Calculated properties

(2×1)-reconstructed Si(100) surface with each dimer bearing one H and one OH, the latter always on the same side of the row, and then 3.4 × 10¹⁴ cm⁻² of F put in place of OH, recoil ejection of F from the surface, 1.18 nm² slab at 0 K, outermost F launched along the outward normal, 1 bond to substrate Si; r2SCAN molecular dynamics (remark: not checked against measurements); outward kinetic energy left to the F once it has escaped (estimated after a recoil of 6.816 eV): 0.16 eV; outward kinetic energy left to the F once it has escaped (estimated after a recoil of 8.421 eV): 2.06 eV
fluorinated α-Al2O3(0001), with 5.1 terminal F and 5.1 bridging F per nm², recoil ejection of F from the surface, 1.37 nm² slab at 0 K, outermost F launched along the outward normal, 1 bond to substrate Al; r2SCAN molecular dynamics (remark: not checked against measurements); outward kinetic energy left to the F once it has escaped (estimated after a recoil of 8.106 eV): 0.13 eV; outward kinetic energy left to the F once it has escaped (estimated after a recoil of 10.07 eV): 2.48 eV